Computed values

With PBEsol on r²SCAN geometries, we obtain for Ru interstitial in a-Ru<sub>80</sub>P<sub>20</sub> (seeded in the largest open-volume sites and relaxed, site-averaged) (remark: not checked against measurements; a learned potential made the glass) a solution energy with bulk ruthenium as the reference state of 0.60 eV and a saddle-point solution energy of the lowest-barrier hop vs. bulk Ru of 2.11 eV. Calculations on a Cu<sub>Si</sub> center in diamond cubic silicon (charge +1, spin 1, about C3v symmetry, nucleus: Si with 3 Si at 2.35 to 2.36 Å and 1 Cu at 2.42 Å, 2.42 Å from the atom with the most spin) with DD-PBE0 on HSE06 geometries (remark: the ground state is unsure; rough, as it's sensitive to the k-mesh; the isotropic part lacks core polarization) yield an isotropic ²⁹Si hyperfine parameter A<sub>iso</sub> of -3.77 MHz and an anisotropic ²⁹Si hyperfine constant b (A∥ = a + 2b) of -1.61 MHz.